First-principles data

compound  symmetry  system  method  remark  result  expt.
MgCdCl4  -  freestanding sheet  PBE+D3  without LO-TO splitting  highest-frequency Γ mode without LO–TO splitting 340 1/cm  -
tetragonal GdErV2O8  #119  -  DFT (PBE)  -  DOS near EF (about ±0.4 eV) 0.376 states/eV per atom; degree of spin polarisation around EF -99.92 %; maximum site-projected spin moment 6.822 μB  -
rhombohedral Cs2O  #166  shear strain of +3% between the [0001] and [1-100] directions  PBE+D3  doubtful: it relaxed to a cell whose proportions differ from the given one's by over 8%  harmonic average of the effective mass of holes over crystal directions 2.041 m₀; E_strained − E_unstrained 0.244 meV/atom; tangential stress 0.083 GPa  -
hcp Sc  -  -  DFT (PBE)  -  lowest zone-center optical phonon frequency (negative if imaginary) 132.0 1/cm  -
triclinic InGaAlSb3  #1  Cm-ordered  DFT (PBEsol)  -  volume per atom 30.7 Å^3/atom  -
hexagonal GaS  #186  -  vdW-DF-C09  -  calculated bandgap energy 1.47 eV  GaS (hexagonal, P63/mmc): band gap = 2.59 eV (indirect)
tetragonal LaYN2  #123  -  HSEsol  -  calculated bandgap energy 0.31 eV  -
hexagonal MoReS4  #187  external pressure of 8 GPa  PBE+D3(BJ)  -  volume change -9.688 %  -
YScAl2O6  I-42m  -  MACE-MPA-0+D3(BJ) (machine-learned potential)  -  enthalpy of formation -3.43 eV per atom  -
Ga3AlN2P2  P3m1  -  PBE+D3(BJ)  -  enthalpy of formation -0.38 eV per atom  -
tetragonal HfZr3S8  #121  -  HSE06@PBE  -  calculated direct band gap 2.026 eV  -
TaAs  I41md  -  DFT (PBE)  -  K0 176 GPa  -